Hf₅ZrCo₄ (P4/mmm), (110) facet, 8.9 Å slab / PET-OMat-S (machine-learned potential) / specific surface energy: 1.5 J/m²